## CaPdAgSi2(100) surface (#119), 10.5 Å film
rMS-RPBEl results
average DOS within approximately ±0.2 eV of the Fermi level: 0.501 states/eV per atom

## Cr2Al(10-10) surface (#164), 10.5 Å film
PBEsol results
average DOS within approximately ±0.2 eV of the Fermi level: 0.821 states/eV per atom
spin polarization ratio near the Fermi energy: -2.50 %
maximum local spin moment: 1.342 μB

## YRuSi (Pnma), (010) surface, 4.3 Å film
r²SCAN results
average DOS within approximately ±0.2 eV of the Fermi level: 0.502 states/eV per atom

## YPtGa4(110) surface (#63), 12.2 Å film
HSE06 results
average DOS within approximately ±0.2 eV of the Fermi level: 0.331 states/eV per atom

## LaCoBN (#129)
BLYP results
average DOS within approximately ±0.2 eV of the Fermi level: 0.235 states/eV per atom

## MgSc4PdCu2 (R-3m), (11-20) surface, 9.3 Å film
r²SCAN results
average DOS within approximately ±0.2 eV of the Fermi level: 0.860 states/eV per atom

## V2RhC(11-20) surface (#160), 5.7 Å film
PBEsol results
average DOS within approximately ±0.2 eV of the Fermi level: 1.030 states/eV per atom

## Pd4Ag3(101) surface (#139), 8.3 Å film
r2SCAN+D3(BJ)-ATM results
average DOS within approximately ±0.2 eV of the Fermi level: 0.789 states/eV per atom

## MgZn2Al2 (I4/mmm), (100) surface, 11.6 Å film
optB86b-vdW results
remark: doubtful
average DOS within approximately ±0.2 eV of the Fermi level: 0.415 states/eV per atom

## Zr4AuAs(101) surface (#124), 8.4 Å film
LDA results
average DOS within approximately ±0.2 eV of the Fermi level: 1.075 states/eV per atom

## PtPd2Al (I4/mcm), (101) surface, 4.4 Å film
PBEsol results
average DOS within approximately ±0.2 eV of the Fermi level: 0.967 states/eV per atom

## Y4Ga2O(100) surface (#139), 11.2 Å film
r2SCAN+D3(BJ) results
average DOS within approximately ±0.2 eV of the Fermi level: 0.596 states/eV per atom

## ZrOsAs(10-10) surface (#189), 5.7 Å film
HSE06 results
average DOS within approximately ±0.2 eV of the Fermi level: 0.466 states/eV per atom

## Ta8Rh (I4/mmm), (110) surface, 13.6 Å film
r2SCAN+SOC results
average DOS within approximately ±0.2 eV of the Fermi level: 0.921 states/eV per atom

## Rh5Ni4(101) surface (#139), 9.9 Å film
PBEsol results
average DOS within approximately ±0.2 eV of the Fermi level: 1.813 states/eV per atom
spin polarization ratio near the Fermi energy: -2.61 %
maximum local spin moment: 0.526 μB

## Cu2Sn3(0001) surface (#194), 18.8 Å film
HSE06 results
average DOS within approximately ±0.2 eV of the Fermi level: 0.292 states/eV per atom

## EuPd3(111) surface (#221), 4.7 Å film
r²SCAN results
average DOS within approximately ±0.2 eV of the Fermi level: 1.874 states/eV per atom
spin polarization ratio near the Fermi energy: 72.17 %
maximum local spin moment: 6.386 μB

## AuCu2Zn (I4/mmm)
HSE06 results
average DOS within approximately ±0.2 eV of the Fermi level: 0.227 states/eV per atom
average Fermi velocity: 14.71 10⁵ m/s

## V4SnC2Se(11-20) surface (#187), 4.6 Å film
r²SCAN results
average DOS within approximately ±0.2 eV of the Fermi level: 0.586 states/eV per atom

## Ir8Cu(100) surface (#139), 12.1 Å film
HISS results
average DOS within approximately ±0.2 eV of the Fermi level: 0.749 states/eV per atom

## Mo3Ge2Si4(101) surface (#139), 9.6 Å film
HSE06 results
average DOS within approximately ±0.2 eV of the Fermi level: 0.289 states/eV per atom

## Pd3ZnIn2 (P4/mmm), (101) surface, 12.0 Å film
HSE06 results
average DOS within approximately ±0.2 eV of the Fermi level: 0.283 states/eV per atom

## Co4Ni(001) surface (#71), 12.2 Å film
HSE06 results
average DOS within approximately ±0.2 eV of the Fermi level: 0.367 states/eV per atom
spin polarization ratio near the Fermi energy: -29.27 %
maximum local spin moment: 2.119 μB

## Ni2As (Fm-3m)
PBEsol results
average DOS within approximately ±0.2 eV of the Fermi level: 0.870 states/eV per atom
average Fermi velocity: 4.322 10⁵ m/s

## Sr2FeO3(001) surface (#71), 12.4 Å film
r2SCAN+rVV10 results
average DOS within approximately ±0.2 eV of the Fermi level: 0.199 states/eV per atom
spin polarization ratio near the Fermi energy: 16.25 %
maximum local spin moment: 3.353 μB

## CaY2Cu6 (#191)
r²SCAN results
average DOS within approximately ±0.2 eV of the Fermi level: 0.519 states/eV per atom

## Mg2RhAu(110) surface (#123), 6.9 Å film
r²SCAN results
average DOS within approximately ±0.2 eV of the Fermi level: 0.409 states/eV per atom

## Y4ZnAl3(110) surface (#123), 12.4 Å film
r2SCAN+SOC results
average DOS within approximately ±0.2 eV of the Fermi level: 0.566 states/eV per atom

## CeCoGe3 (I4mm), (100) surface, 10.6 Å film
r²SCAN results
remark: doubtful
average DOS within approximately ±0.2 eV of the Fermi level: 1.104 states/eV per atom

## Y4TaN5(110) surface (#79), 15.8 Å film
HSEsol results
average DOS within approximately ±0.2 eV of the Fermi level: 0.316 states/eV per atom

## Ti3Rh2Pd (P4/mmm), (101) surface, 11.2 Å film
PBEsol results
average DOS within approximately ±0.2 eV of the Fermi level: 1.060 states/eV per atom

## HfTe (#129), nanosheet, 1 layer
LDA results
average DOS within approximately ±0.2 eV of the Fermi level: 0.825 states/eV per atom